Calculated properties

ordered In0.6Ga0.4Sb (I-4m2), (1 0 0) slab, 4.5 Å slab
functional: DFT (LDA)
E_vac − E_CBM: 4.2 eV

CaZnPH (P63mc), (11-20) slab, 6.0 Å slab
functional: DFT-PBEsol
E_vac − E_CBM: 3.3 eV

RbBS2 (R-3c), (10-11) slab, 11.2 Å slab
functional: DFT-PBEsol
E_vac − E_CBM: 2.7 eV

ordered Ga0.5Al0.5Sb (Pca21), (1 0 0) slab, 15.0 Å slab
functional: optB88-vdW
E_vac − E_CBM: 4.3 eV